* amorphous Al₂O₃ with 7.2 OH/nm², bis(ethylbenzene)molybdenum adsorbed on a full inhibitor layer of bis(dimethylamino)dimethylsilane (bound by SiMe2(NMe2)2 + H* → SiC4H12N* + C2H7N; 1.8 per nm²), less one molecule per cell,, 1.11 nm² surface unit cell, gas-phase pressure of 10 Pa: transition-state theory on optB88-vdW//r²SCAN+rVV10 (remark: not checked against measurements; crowded by its periodic images; one patch of a glass that a learned potential made; the slab has a lower form; with estimated vibrations) log10 of the equilibrium fractional coverage by the intact molecule, ignoring reactions (250 °C) -0.2
* amorphous SiO₂ with 4.1 OH/nm², ZrCl4 adsorbed on a full inhibitor layer of (dimethylamino)trimethylsilane (bound by SiMe3(NMe2) + H* → SiC3H9* + C2H7N; 2.8 per nm²), less one molecule per cell,, 1.45 nm² surface unit cell, gas-phase pressure of 10 Pa: transition-state theory on rev-vdW-DF2//r²SCAN+rVV10 (remark: not checked against measurements; one patch of a glass that a learned potential made; the slab has a lower form; with estimated vibrations) log10 of the equilibrium fractional coverage by the intact molecule, ignoring reactions (250 °C) -6.2
* amorphous Si₃N₄ with surface densities of 4.3 NH₂ and 4.3 NH per nm², tetrakis(dimethylamido)hafnium adsorbed on a full inhibitor layer of butylamine (bound by BuNH2 → C4H11N*; 1.7 per nm²), 1.16 nm² surface unit cell, gas-phase pressure of 10 Pa: transition-state theory on rev-vdW-DF2//r²SCAN+rVV10 (remark: not checked against measurements; one patch of a glass that a learned potential made; the reference layer relaxed to a lower form; the slab has a lower form; with estimated vibrations) log10 of the equilibrium fractional coverage by the intact molecule, ignoring reactions (250 °C) -11.7
* clean ruthenium (0001) surface, bis(ethylcyclopentadienyl)ruthenium adsorbed on a full inhibitor layer of acetylacetone (enol) (bound by Hacac → C5H7O2* + ½ H2; 2.5 per nm²), 1.57 nm² surface unit cell, gas-phase pressure of 10 Pa: transition-state theory on optB88-vdW//r²SCAN+rVV10 (remark: not checked against measurements; with estimated vibrations) log10 of the equilibrium fractional coverage by the intact molecule, ignoring reactions (250 °C) -4.0
* bare W(110), tetrakis(dimethylamido)hafnium adsorbed on a full inhibitor layer of CF3COOH (bound by CF3COOH → C2OF3* + O* + ½ H2; 3.4 per nm²), less one molecule per cell,, 1.48 nm² cell, gas at 10 Pa: transition-state theory on r²SCAN+rVV10 (remark: not checked against measurements; the adsorbed precursor is ionized, so this holds only at about one per cell; with estimated vibrations) log10 of the equilibrium fractional coverage by the intact molecule, ignoring reactions (250 °C) -2.1
* clean copper (111) surface, MoCl5 adsorbed on a full inhibitor layer of acetylacetone (enol) (bound by Hacac → C5H7O2* + ½ H2; 2.7 per nm²), less one molecule per cell,, 1.48 nm² surface unit cell, gas-phase pressure of 10 Pa: transition-state theory on optB88-vdW//r²SCAN+rVV10 (remark: not checked against measurements; with estimated vibrations) log10 of the equilibrium fractional coverage by the intact molecule, ignoring reactions (400 °C) 0.0
* clean TiN (100) facet, (2,4-dimethylpentadienyl)(ethylcyclopentadienyl)ruthenium adsorbed on a full inhibitor layer of butanal (bound by butanal → C4H7O* + ½ H2; 5.6 per nm²), less one molecule per cell,, 1.78 nm² surface unit cell, gas-phase pressure of 10 Pa: transition-state theory on r²SCAN+rVV10 (remark: not checked against measurements; with estimated vibrations) log10 of the equilibrium fractional coverage by the intact molecule, ignoring reactions (250 °C) -8.2
* clean molybdenum (110) surface, bis(tert-butylimido)bis(dimethylamido)molybdenum adsorbed on a full inhibitor layer of bis(dimethylamino)dimethylsilane (bound by SiMe2(NMe2)2 → SiC6H17N2* + ½ H2; 2.0 per nm²), less one molecule per cell,, 1.54 nm² surface unit cell, gas-phase pressure of 10 Pa: transition-state theory on rev-vdW-DF2//r²SCAN+rVV10 (remark: not checked against measurements; the inhibitors move aside, over an unknown barrier; with estimated vibrations) log10 of the equilibrium fractional coverage by the intact molecule, ignoring reactions (250 °C) -7.7
* HfO₂ (amorphous, 6.7 surface F per nm²), RuO4 adsorbed, 1.19 nm² surface unit cell, gas-phase pressure of 10 Pa: transition-state theory on optB88-vdW//r²SCAN+rVV10 (remark: not checked against measurements; one patch of a glass that a learned potential made; the slab has a lower form) log10 of the equilibrium fractional coverage by the intact molecule, ignoring reactions (250 °C) -3.4
* amorphous TiO₂ with 4.1 OH/nm², HfCl4 adsorbed on a full inhibitor layer of aniline (bound by aniline + OH* → C6H6N* + H2O; 2.7 per nm²), 1.46 nm² surface unit cell, gas-phase pressure of 10 Pa: transition-state theory on HSE06-D3(BJ)//r²SCAN+rVV10 (remark: not checked against measurements; one patch of a glass that a learned potential made; with estimated vibrations) log10 of the equilibrium fractional coverage by the intact molecule, ignoring reactions (250 °C) 0.0